DFT results

* PtSn, thin (101̄0)-oriented layer, thickness of about 7 Å, with substitution of the outermost Sn by Pb: r²SCAN DOS within ~0.2 eV of E_F 0.399 states/eV per atom
* wurtzite InP, P-site Ge (Ge_{P}), 25% Ge doping: LDA calculated HOMO-LUMO gap 0.000 eV